* fluorinated monoclinic HfO2(-111), with 18.3 F per nm², ligand transfer F* + HCOOH → HCOO* + HF, which hands HCOO to a top Hf atom (originally bonded to 5 F and 3 O), 1.31 nm² cell: rev-vdW-DF2//r2SCAN+rVV10 (remark: not checked against measurements; the starting site has a lower form; the surface is metastable, as it has a lower form) pre-reaction adsorption energy, negative for a bound state -1.04 eV, energy of reaction from the isolated reactants to the adsorbed products, without desorption 0.25 eV, ΔE (separated reactants → separated products, most stable surface structure found) -0.28 eV
* H-terminated Si0.75Ge0.25(001)-(2×1), pseudomorphically strained to Si (−1.0%), reaction Ge2H6(g) + H* → GeH3* + GeH4(g) (exchange with a surface group; the molecule's Ge atom gives one of its own H atoms to the leaving group, and takes the surface's) at a surface Si atom, A = 2.36 nm² per surface cell: r2SCAN+rVV10 (remark: not checked against measurements; one random arrangement of the alloy) adsorption energy prior to reaction, negative for binding -0.36 eV, net reaction energy including product desorption, from separated reactants to separated products -0.15 eV, energy of reaction from isolated reactants to adsorbed products, before any product desorbs -0.30 eV, desorption energy of the gaseous product 0.15 eV
* α-quartz SiO2(0001) slab terminated with 9.7 fluorine atoms per nm², etch step (*O)2SiF2 + FNO(g) → (*O)SiF3 + *ONO (FNO breaking the Si-O back bond), simulation cell of 1.44 nm²: r2SCAN+rVV10 (remark: not checked against measurements) pre-reaction adsorption energy (negative = favorable) -0.24 eV, product energy relative to the separated reactants 0.13 eV
* clean Si(001)-2×1, reaction H2O(g) → OH* + H* (dissociative adsorption) at neighbouring atoms of two dimers in one row (bare Si and bare Si), 2.36 nm² cell: rev-vdW-DF2//r2SCAN+rVV10 (remark: not checked against measurements) adsorption energy prior to reaction, negative for binding -0.79 eV
* slab of GaN(0001) passivated with OH on ¾ of its uppermost Ga atoms and H2O on the remaining ¼, etch step *Ga + *OH + HF(g) → *Ga-F + H2O(g) (HF turning OH into H2O), surface area of 1.05 nm² per cell: r2SCAN+rVV10 (remark: not checked against measurements; the polar slab has an unscreened field; the surface is metastable, as it has a lower form) pre-reaction adsorption energy, negative for a bound state -0.92 eV, reaction energy ΔE = E(separated products) − E(separated reactants) -0.29 eV, ΔE_rxn (separated reactants → separated products, most favourable site found) -0.35 eV, energy of reaction from the isolated reactants to the adsorbed products, without desorption -0.84 eV, product desorption energy 0.54 eV
* H-terminated Ge(111) (one H per surface Ge atom), etch step (*Ge)SiI3 + I2(g) → *GeI + SiI4(g) (I2 breaking the last Si-Ge back bond), simulation cell of 1.25 nm²: r2SCAN+rVV10 (remark: not checked against measurements) pre-reaction adsorption energy (negative = favorable) -0.51 eV, reaction energy ΔEr (free reactants → free products) -1.30 eV, ΔE_rxn from isolated reactants to adsorbed products (before desorption) -1.72 eV, desorption energy of the gas-phase product 0.42 eV
* H-covered 4H-SiC(0001) with bilayer steps, reaction SiH2Cl2(g) + H* → SiH2Cl* + HCl(g) (exchange with a surface group; the two bonds swap partners) at a surface C atom at a step's edge, 2.62 nm² cell: rev-vdW-DF2//r2SCAN+rVV10 (remark: not checked against measurements) adsorption energy prior to reaction, negative for binding -0.31 eV, net reaction energy including product desorption, from separated reactants to separated products 1.13 eV, energy of reaction from isolated reactants to adsorbed products, before any product desorbs 0.96 eV, desorption energy of the gaseous product 0.18 eV
* (0001) face of β-Si3N4 bearing 6.0 NH2 and 6.0 NH per 100 Å², reaction N-SiH2(NEt2)* + N → N-SiH(NEt2)* + NH (hydrogen abstraction by a radical; following N-H* + SiH2(NEt2)2 → N-SiH2(NEt2)* + HNEt2; the grafted Si is bonded to one NH of the surface), in-plane supercell area of 1.50 nm²: rev-vdW-DF2//r2SCAN+rVV10 (remark: not checked against measurements; no other adsorption site was searched) adsorption energy prior to reaction (negative values indicate binding) -0.16 eV